formula, symmetry, method, volume [Å³/atom]
Mg3CdCu6Si2, No. 156, PBEsol, 13.9
Co2Ni5Pt3Cu6, No. 1, MACE-MPA-0 (machine-learned potential), 12.4